Benchmark for Ho2Ni12P7 (P-6)

Lattice constant a: calculated: PBE 9.016 Å | expt.: 9.063 Å (Zr2Fe12P7 type)
Lattice constant c: calculated: PBE 3.678 Å | expt.: 3.673 Å (Zr2Fe12P7 type)